Li3InCo2O6 [C2/m] by r2SCAN meta-GGA (remark: doubtful) -> hole effective mass (harmonic mean over directions) 3.946 m_0
A15 Nb3Pt [Pm-3n], Pd substituting for Pt, 1 in 8 by DFT (PBEsol) -> a 5.127 Å, average bond length at the dopant site (12 nearest neighbors) 2.872 Å, relative variation of the volume per atom 0.031 %
HfZrBr8 [P2, #3] by MACE-MPA-0+D3(BJ) (machine-learned potential) -> mean atomic volume 32.0 Å3/atom
TiTaCN [R3m, #160], (11-20) surface plane, 7.7 Å thin film by r2SCAN meta-GGA -> density of states within about 0.2 eV of the Fermi energy 0.380 states/eV per atom
B20 CoGe [P213], Si substituting for Ge, 1 in 16 by DFT (PBE) -> energy of substitution -0.67 eV
Hf2ZrTiS8 [P2/m, #10], neutral Vac_S (next to 2 Hf and 1 Ti), 24-atom supercell by PBE+D3(BJ) -> average displacement of first-nearest-neighbor atoms away from the defect site 0.101 Å, greatest distance moved by any host atom 0.155 Å
hcp Ag [P6_3/mmc, #194], (11-20) surface plane, 8.8 Å thin film by rev-vdW-DF2 -> WF 4.47 eV; vs observed: Ag (Fm-3m): work function = 4.7 eV (clean surface)
HfFeGe [P-62m, #189] by SevenNet-0 (machine-learned potential) -> mean atomic volume 15.3 Å3/atom
In4TeSeS2 [Cm, #8], ultrathin sheet, layer count 1 by PBE+D3(BJ) -> conduction-band effective mass 0.21 m_0
hcp Fe [P6_3/mmc, #194], (0001) surface plane, 5.7 Å thin film by EAM (force field) -> surface energy 2.27 J m-2; vs observed: Fe (Im-3m): mean surface energy = 2 J/m²
CdCl2-type CdBr2 [R-3m], sheet, 2 layers by HSEsol -> E_vac − E_CBM 3.88 eV
FeB, (001) slab, thickness of about 8 Å, with substitution of the outermost Fe by Co by revPBE -> density of states within about 0.2 eV of the Fermi energy 0.677 states/eV per atom, spin polarization near the Fermi level -45.54 %, largest local spin magnetic moment μ_spin 1.798 μB
Rb2LiAu3 [P-3m1, #164] by DFT (PBE) -> conduction-band effective mass 0.44 m_0
GaTe, sheet, under +2.4% of biaxial strain in its plane by DFT-LDA -> E_vac − E_CBM 4.27 eV
Si3C2Ge [I-4m2] by DFT (PBEsol) -> density of states within about 0.4 eV of the Fermi energy 0.206 states/eV per atom
Ti2Ag [I4/mmm, #139] by PET-OMAD-S (machine-learned potential) -> mean atomic volume 16.5 Å3/atom
1T-SnSSe by rev-vdW-DF2 -> ΔH_f -0.41 eV/atom
Nb2AsP [P1], Mo substituting for Nb (site 2 of 4), 1 in 12 by r2SCAN+rVV10 (remark: doubtful: it includes the strain energy of another functional's geometry) -> energy of substitution 0.99 eV
Cd3F2Br4 [I4/mmm, #139] by PBE+D4 -> conduction-band effective mass 0.26 m_0
MgZnO2 [R3m, #160], (11-20) surface plane, 8.1 Å thin film by DFT (PBEsol) -> IP 5.54 eV
PtSSe [P-3m1, #164], P_S, substitution level 1/8 by PBE+D3(BJ) (remark: doubtful: the average over energy may be far from the value at the Fermi level itself, and can even change the other way) -> density of states within about 0.4 eV of the Fermi energy 0.202 states/eV per atom
K2PdCl6 [Fm-3m, #225], Se_Cl, substitution level 1/24 by DFT (PBE) -> calculated HOMO-LUMO energy gap ΔE_HL 0.000 eV
NbMoW2Se8 [Pmm2, #25] by DFT-LDA -> density of states within about 0.4 eV of the Fermi energy 0.262 states/eV per atom, energy of mixing ΔE_mix (reference states: NbMo3Se8 and NbW3Se8, both in space group Pmm2) -0.827 meV/atom
Li7Sn2 [Cmmm, #65], neutral Li_Sn (next to 13 Li and 1 Sn), 36-atom supercell by DFT (PBEsol) -> average displacement of first-nearest-neighbor atoms away from the defect site 0.071 Å, greatest distance moved by any host atom 0.135 Å